Computed values

crystal	space group	functional	mean distance from Pb to its 3 nearest neighbours [Å]
Pb3S2I2	C2/m	r²SCAN	2.911
Ba2SnPb3O6	P1, no. 1	r²SCAN	2.223